With RPBE at r²SCAN's lattice, we obtain for a S_Si-Nᵢ pair in diamond cubic Si (defect charge 0, Cs point symmetry) (remark: may depend on the cell's size and k-points) a ⟨d(N–Si)⟩ over 3 Si neighbors of the defect N of 1.752 Å and a ⟨d(S–Si)⟩ over 3 Si neighbors of the defect S of 2.333 Å.